{"compound": "ScSe5", "space_group": "Cmcm", "system": "sheet, 1 layer", "method": "rVV10", "cleavage energy [J/m²]": 0.33}
{"compound": "Ba3AlO5", "space_group": "I4/mcm", "system": "Zn substituting for Al, 1 in 8", "method": "r²SCAN", "density of states within about 0.4 eV of the Fermi level [states/eV per atom]": 0.844}
{"compound": "CdMgSSe", "space_group": "Cm", "system": "substitutional copper on the magnesium site (CuMg) (next to 1 S and 3 Se), on 1 of 8 sublattice sites", "method": "PET-OMat-S (machine-learned potential)", "substitution energy [eV]": 2.58}
{"compound": "Cl6GeRbV", "space_group": "P312", "method": "PBEsol", "elastic constant C44 [GPa]": 6.95, "largest spin moment on one atom [μB]": 1.865, "Poisson's ratio (Hill average)": 0.325, "longitudinal speed of sound in a polycrystal [km/s]": 3.175, "transverse speed of sound in a polycrystal [km/s]": 1.616, "elastic Debye temperature [K]": 175.0}
{"compound": "Cu8Mg3Zn", "space_group": "Cm", "system": "substitutional silver on the copper site (AgCu) (site 3 of 4), on 1 of 24 sublattice sites", "method": "LDA", "remark": "doubtful: it includes the strain energy of another functional's geometry", "substitution energy [eV]": 0.39}
{"compound": "AsBi2PSc4", "space_group": "Imma", "method": "PBEsol", "formation energy [eV per atom]": -1.03}
{"compound": "Br6Cs2Mn", "system": "thin film exposing the (111) face, film thickness ~12 Å, plane indexed on the ordered lattice, Rb replacing the outermost Cs atoms", "method": "r²SCAN", "net magnetic moment [μB per atom]": 0.33}
{"compound": "Ag3Pd3Sn2", "space_group": "Pmm2", "method": "HSE06", "computed band gap [eV]": 0.00}
{"compound": "HfZr2MoC4", "space_group": "R3m", "system": "(11-20) surface, 8.1 Å film", "method": "PBEsol", "surface energy [J/m²]": 3.25}
{"compound": "Cl5NiRb2", "space_group": "I4mm", "method": "r²SCAN", "lattice constant a [Å]": 7.099, "lattice constant c [Å]": 9.377}
{"compound": "Zn3GeSb4", "space_group": "I-42m", "system": "neutral Zn vacancy (site 2 of 2), 32-atom cell", "method": "PBEsol", "density of states within about 0.4 eV of the Fermi level [states/eV per atom]": 0.447}
{"compound": "TiNbSb", "space_group": "I4mm", "method": "PBEsol", "volume [Å³ per atom]": 18.0}
{"compound": "ilmenite-type lithium metaniobate", "space_group": "R-3", "system": "substitutional selenium on the niobium site (SeNb), on 1 of 8 sublattice sites", "method": "PBEsol", "net spin moment of the cell [μB]": 1, "largest spin moment on one atom [μB]": 0.143}
{"compound": "Ga3PtZr4", "space_group": "Pmm2", "system": "substitutional gold on the platinum site (AuPt), on 1 of 4 sublattice sites", "method": "LDA", "remark": "doubtful: it includes the strain energy of another functional's geometry", "substitution energy [eV]": 1.08}
{"compound": "CdS2TeZn2", "space_group": "P3m1", "system": "neutral cadmium vacancy (VCd), 24-atom host supercell", "method": "HSE06", "computed widest gap near the Fermi level [eV]": 1.693, "computed gap between filled and empty levels [eV]": 0.000}
{"compound": "VW8", "space_group": "I4/mmm", "system": "(100) facet, d_slab = 9.4 Å", "method": "r²SCAN+rVV10", "density of states within about 0.2 eV of the Fermi level [states/eV per atom]": 0.738}
{"compound": "MgSSe3Zn3", "space_group": "Cm", "system": "(010) facet, d_slab = 8.0 Å", "method": "LDA", "ionization potential [eV]": 6.24}
{"compound": "CaGa2Ge2Sr2", "space_group": "Immm", "system": "(010) facet, d_slab = 9.2 Å", "method": "optB88-vdW", "remark": "doubtful: it includes the strain energy of another functional's geometry", "surface energy [J/m²]": 0.96}
{"compound": "Pd5Pt4Zn", "space_group": "Pmmm", "system": "(110) facet, d_slab = 4.5 Å", "method": "r²SCAN", "computed band gap [eV]": 0.00}
{"compound": "Cl2HfO6P2", "space_group": "P-3m1", "method": "vdW-DF-C09", "remark": "doubtful: it relaxed to a cell whose proportions differ from the given one's by over 8%", "computed band gap [eV]": 4.46}
{"compound": "Zr2SSe3", "space_group": "Pmn21", "system": "sheet, 2 layers", "method": "mBEEF", "remark": "doubtful", "electron affinity [eV]": 5.32}
{"compound": "Hf3IrRu2", "space_group": "P4/mmm", "system": "neutral ruthenium vacancy (VRu), 24-atom simulation cell, with respect to the elemental phases", "method": "BLYP", "remark": "doubtful: it includes the strain energy of another functional's geometry", "formation energy [eV]": 1.48}
{"compound": "V4C3", "space_group": "Cmmm", "system": "neutral C vacancy (site 1 of 2), 28-atom cell", "method": "HSE06", "density of states within about 0.4 eV of the Fermi level [states/eV per atom]": 0.448}
{"compound": "Ir2LaZr2", "space_group": "I4/mmm", "system": "(100) facet, d_slab = 4.5 Å", "method": "BEEF-vdW", "density of states within about 0.2 eV of the Fermi level [states/eV per atom]": 1.082}